Computed values

* parallel bilayer of CdI2-type CaBr2 midway between AbC AbC and AbC BcA stacking, stacking written from the bottom layer up, anion sites capitalized: r²SCAN+rVV10 (remark: not checked against measurements) relative stacking energy (AbC AbC taken as zero) 13.60 meV per unit cell, van der Waals gap (distance between facing atomic planes) 3.307 Å
* gas-phase ligand exchange Ta((CH3)3CN)(N(CH3)2)3 + SiH(CH3)3 → TaH((CH3)3CN)(N(CH3)2)2 + Si(CH3)3(N(CH3)2): PW6B95-D3(BJ)//ωB97X-D3(BJ) (remark: not checked against measurements) ΔH‡ (298 K, singlet path, vs. separated reactants) 40.8 kJ mol⁻¹